First-principles data

Crystal, Space group, System, Method, Remark, γ_surf [J/m²]
LiCaSb, Pnma, (102) surface, r²SCAN, -, 0.73
RuBe3, #51, (011) slab, r²SCAN, -, 2.66
AgGeAsSe3, #9, (001) slab, r²SCAN, perhaps lowered by a distortion, 0.33
Nd2BiTe4, #74, (001) slab, r2SCAN+rVV10, -, 0.52